DFT results

AgAuAl<sub>2</sub>O<sub>4</sub> in P-6m2
functional: PBEsol+D3(BJ)
hole mass (harmonic mean over directions): 0.462 m_e

ScNaTe<sub>2</sub> in P-42<sub>1</sub>m
functional: DFT-PBEsol
hole mass (harmonic mean over directions): 0.478 m_e

NaTl4Br3I2 in C2/m
functional: DFT-PBEsol
hole mass (harmonic mean over directions): 0.896 m_e
shear modulus (Hill average): 6.45 GPa
Young's modulus (Hill average): 17.05 GPa
Poisson's ratio (Hill average): 0.321
longitudinal speed of sound in a polycrystal: 1.998 km/s

MgCd<sub>2</sub>STe<sub>2</sub> in Cm
functional: DFT-PBEsol
remark: doubtful
hole mass (harmonic mean over directions): 0.258 m_e

MgInAlS<sub>4</sub> in I-4
functional: r²SCAN+D4
remark: doubtful
hole mass (harmonic mean over directions): 1.635 m_e

Cu2MnSiSe2Te2 in Fmm2
functional: LMBJ
hole mass (harmonic mean over directions): 0.426 m_e
largest spin moment on one atom: 4.219 μB

Hf5SnSe12 in F222
functional: hybrid DFT (HSE06)
hole mass (harmonic mean over directions): 0.541 m_e

Cs<sub>2</sub>Na<sub>2</sub>HgAs<sub>2</sub> in R-3m
functional: DFT (LDA)
remark: doubtful
hole mass (harmonic mean over directions): 1.241 m_e

Mg<sub>2</sub>Sb<sub>2</sub>S<sub>4</sub>BrCl in Cm
functional: DFT-PBEsol
hole mass (harmonic mean over directions): 1.766 m_e
shear modulus (Hill average): 24.71 GPa
Young's modulus (Hill average): 61.06 GPa
highest zone-centre vibration of the computed cell: 347.7 cm⁻¹
energy of mixing from MgSbS2Br and MgSbS2Cl in the C2/m structure: -1.273 meV/atom
Poisson's ratio (Hill average): 0.235

CaAlPO in P6<sub>3</sub>mc
functional: mBJ
hole mass (harmonic mean over directions): 0.502 m_e

Sc<sub>3</sub>Tl<sub>2</sub>InS<sub>6</sub> in C2/m
functional: r²SCAN+rVV10
hole mass (harmonic mean over directions): 0.310 m_e

CaIn2PbBr6 in R3
functional: HLE17
hole mass (harmonic mean over directions): 3.202 m_e

Cu<sub>3</sub>VS<sub>2</sub>Te<sub>2</sub> in Cmm2
functional: DFT-PBEsol
hole mass (harmonic mean over directions): 0.400 m_e

NaGaSnO<sub>4</sub> in I-4
functional: DFT-PBEsol
hole mass (harmonic mean over directions): 1.176 m_e
shear modulus (Hill average): 18.04 GPa
Young's modulus (Hill average): 47.00 GPa
elastic constant C11: 78.50 GPa
elastic constant C12: 31.98 GPa

YInSe<sub>3</sub> in R3c
functional: DFT-PBEsol
hole mass (harmonic mean over directions): 1.173 m_e
shear modulus (Hill average): 15.24 GPa
Young's modulus (Hill average): 42.25 GPa
elastic constant C11: 90.92 GPa
elastic constant C12: 59.86 GPa
elastic constant C13: 46.83 GPa

MgZn5S2Se2Te2 in P1
functional: DFT-PBEsol
remark: doubtful
hole mass (harmonic mean over directions): 0.575 m_e

AuAlS<sub>2</sub> in P4<sub>2</sub>/m
functional: DFT (LDA)
hole mass (harmonic mean over directions): 0.576 m_e

ordered AlP<sub>0.4</sub>As<sub>0.6</sub> in I-4m2
functional: DFT (r2SCAN)
hole mass (harmonic mean over directions): 0.336 m_e

AgInSnO4 in I-4
functional: DFT (r2SCAN)
hole mass (harmonic mean over directions): 3.548 m_e

K<sub>2</sub>Na<sub>2</sub>STe in P4mm
functional: DFT (r2SCAN)
remark: doubtful
hole mass (harmonic mean over directions): 0.894 m_e

In<sub>2</sub>BiSbSe<sub>4</sub>Te<sub>2</sub> in Cm
functional: HSE06+D3(BJ)
hole mass (harmonic mean over directions): 0.372 m_e
energy of mixing from InSbSe2Te and InBiSe2Te in the P3m1 structure: -0.178 meV/atom

Na<sub>2</sub>Mg<sub>2</sub>SbBi in P4mm
functional: optPBE-vdW
hole mass (harmonic mean over directions): 0.360 m_e

BaMgSF<sub>2</sub> in P4mm
functional: mTASK
remark: doubtful
hole mass (harmonic mean over directions): 0.900 m_e

AlGa<sub>3</sub>S<sub>4</sub>Te<sub>2</sub> in Cm
functional: MS1
hole mass (harmonic mean over directions): 1.827 m_e
energy of mixing from Ga2S2Te and Al2S2Te in the I41md structure: -0.828 meV/atom

RbSr<sub>2</sub>O<sub>6</sub>At in R-3
functional: DFT (LDA)
hole mass (harmonic mean over directions): 2.416 m_e

In<sub>3</sub>GaS<sub>2</sub>Te<sub>4</sub> in P1
functional: DFT-PBEsol
hole mass (harmonic mean over directions): 0.310 m_e
shear modulus (Hill average): 12.90 GPa
Young's modulus (Hill average): 32.18 GPa
highest zone-centre vibration of the computed cell: 354.4 cm⁻¹
energy of mixing from Ga2STe2 and In2STe2 in the Cc structure: 2.354 meV/atom
Poisson's ratio (Hill average): 0.247

Sr<sub>2</sub>ZnBiAs in Cmc2<sub>1</sub>
functional: DFT (r2SCAN)
hole mass (harmonic mean over directions): 0.146 m_e

caesium orthovanadate (Cs<sub>3</sub>VO<sub>4</sub>) in Imm2
functional: SG4
remark: doubtful
hole mass (harmonic mean over directions): 4.069 m_e

Ba<sub>3</sub>Y<sub>2</sub>S<sub>6</sub> in I4/mmm
functional: DFT (r2SCAN)
hole mass (harmonic mean over directions): 0.714 m_e

K<sub>4</sub>Na<sub>2</sub>AsP in P-6m2
functional: DFT (r2SCAN)
hole mass (harmonic mean over directions): 0.901 m_e

LiInS2 in R-3m
functional: r²SCAN+rVV10
remark: doubtful
hole mass (harmonic mean over directions): 0.718 m_e

MgCd<sub>2</sub>ZnS<sub>4</sub> in R3m
functional: DFT-PBEsol
hole mass (harmonic mean over directions): 0.434 m_e
shear modulus (Hill average): 20.03 GPa
Young's modulus (Hill average): 54.33 GPa
elastic constant C11: 94.41 GPa
elastic constant C12: 48.14 GPa